Calculated properties

compound, space group, theory, remark, highest optical phonon frequency at Γ [1/cm]
ZrTiAs2, "R-3m, no. 166", PET-OMat-S (machine-learned potential), without LO-TO splitting, 240